Calculated properties

According to r2SCAN meta-GGA, monoclinic ZrNbNiP (space group P21/m) has a P 3p electron count per atom (filled states) of 3.7 and a phosphorus 3p band centre (filled states only, Fermi level at zero) of -4.60 eV.

At the r2SCAN meta-GGA level, orthorhombic ZrNiRhPd (space group Pmmm) shows an unsigned quadrupole coupling constant (QCC) of Ni of 5.19 MHz, a Ni NQR frequency ν_NQR (highest line) of 2.82 MHz, an electric field gradient V_zz at Rh of -8.05 ×10²¹ V/m², a quadrupole asymmetry parameter for rhodium of 0.23, an electric field gradient V_zz at Pd of -6.76 ×10²¹ V/m² and a quadrupole asymmetry parameter for palladium of 0.71.

At the r2SCAN with spin–orbit coupling level, monoclinic Sr3CaNb2O9 (space group P21/c) shows a r²SCAN energy gap with spin-orbit interaction of 3.67 eV.

According to r2SCAN meta-GGA, tetragonal Ca2Pd4AgGa3 (space group P-4m2) has a Re ε_r at 633 nm wavelength of -12 and an imaginary part of the dielectric constant at a wavelength of 633 nm of 14.